Crystal & Space group & Method & Result \\
\hline
CsCuTiSe3 & P21/m & r²SCAN+rVV10 & Se 4p PDOS per atom integrated over occupied states 4.8; Se 4p-band center vs. VBM (occupied states) -3.18 eV \\
tetragonal FeRu$_3$Ta$_4$ & I4/mmm & r²SCAN & local magnetic moment on Fe 2.15 Bohr magnetons \\